compound & space group & case & theory & result \\
\hline
monoclinic NbTaS$_5$ & Pm & - & LAK & electronic density of states near the Fermi level (within about 0.2 eV) 0.507 states/eV per atom \\
HfMoN2 & P-6m2 & -1.5% biaxial strain in the (10-10) plane & DFT (PBEsol) & electronic density of states near the Fermi level (within about 0.2 eV) 0.368 states/eV per atom; E(ε) − E(0) 7.633 meV/atom; mean biaxial stress (tension positive) -7.192 GPa \\